PBEsol gives MgHgZn₃Te₅ in R3m, #160 (remark: doubtful: two programs disagree under PBEsol) a mean phonon thermal conductivity κph at a temperature of 300 K of 2.711 W m⁻¹ K⁻¹, a phonon thermal conductivity along the c-axis at 300 K of 1.395 W m⁻¹ K⁻¹ and an orientation-averaged phonon thermal conductivity at 300 K for isotopically pure material of 2.761 W m⁻¹ K⁻¹.